Simulation summary

a-SiO₂/1L-MoS₂ heterostructure, Mo atom (bonded to 5 S at 2.35 to 2.39 Å; 4.1 Å from the defect's centre; 3.0 Å into the monolayer MoS2 from the other interface) at an S vacancy with added 2 F (charge -1; spin moment 1 μB; 0.7 Å into the monolayer MoS2 from the interface) in a stack
functional: PBEsol ΔSCF on HSE06+D3(BJ) geometries
remark: atoms' shifts narrowly missed their lab check; one small model of the interface; the mean of any spin-split line; includes a wider rearrangement of the stack; atoms move off their sites
Mo 3d core-level shift relative to the same atom in the defect-free structure: -0.71 eV

molybdenite (molybdenum disulfide) in P6₃/mmc, #194, complex formed by a Se atom occupying a S lattice site and a Se atom occupying a S lattice site (Se_S–Se_S), 2H polytype, at the measured lattice, charge 0, atom: Mo with 4 S at 2.40 Å and 2 Se at 2.51 Å, 2.5 Å from the defect
functional: r²SCAN ΔSCF
remark: such values missed their lab check, which had only other elements
Mo 3d binding energy shift with respect to the pristine bulk: -0.15 eV
Mo 3d BE shift due to initial-state effects, relative to the perfect lattice: -0.13 eV
ΔE_B(Mo 3d) due to final-state effects (vs. the pristine host): -0.02 eV